Computed values

r²SCAN run on RbBa₃BiO₆ (R3̄c, No. 167) finished: formation energy = -2.20 eV/atom
r2SCAN+rVV10 run on SrHgRe2O8 (C2/m) finished: mercury 5d occupation number per atom = 10, occupied Hg 5d band centre relative to the VBM = -3.85 eV, rhenium 5d occupation number per atom = 3.8, occupied Re 5d band centre relative to the VBM = -5.63 eV, oxygen 2p occupation number per atom = 4.7, occupied O 2p band centre relative to the VBM = -3.47 eV
r²SCAN run on Nb₂Fe₃Pt (P6₃/mmc, No. 194) finished: dNN(Fe–Fe) = 2.36 angstrom, NN Fe–Pt separation = 2.54 angstrom, NN Nb–Fe separation = 2.87 angstrom
r²SCAN run on K₂PaWO₆ (Fm3̄m, No. 225) finished: on-site magnetic moment m_Pa = 0.16 μB, on-site magnetic moment m_W = 0.37 μB
r2SCAN+rVV10 run on Y₆Sn₂BiTe₃ (C2/m, No. 12) finished: stiffness coefficient c44 = 62.2 GPa, stiffness coefficient c55 = 31.5 GPa, stiffness coefficient c66 = 28.0 GPa, stiffness coefficient c15 = 15.7 GPa, stiffness coefficient c25 = -7.6 GPa, stiffness coefficient c35 = -6.2 GPa
r²SCAN run on Na₆UO₆ (R3̄, No. 148) finished: uranium 6d occupation number per atom = 1.8, occupied U 6d band centre relative to the VBM = -2.60 eV, uranium 5f occupation number per atom = 2.5, occupied U 5f band centre relative to the VBM = -1.33 eV, oxygen 2p occupation number per atom = 4.9, occupied O 2p band centre relative to the VBM = -1.36 eV
r²SCAN run on Y₂Ga₂Sn (Cmmm, No. 65) finished: L* value = 76, a* = 4, b* = 1, CIELAB chroma C* = 4
r²SCAN run on NiPdCuSn (I4̄m2, No. 119) finished: EFG Vzz (Sn) = -5.36 ×10²¹ V/m², (Vxx − Vyy)/Vzz at the Sn site = 0.00